Computed values

PBEsol gives SnAg2SbBi2 (Cm) a theoretical band gap of 0.0 eV.
r2SCAN gives Rb2Sc2Bi2Te (I4/mmm, No. 139) a density of states within about 0.2 eV of the Fermi level of 0.259 states/eV per atom.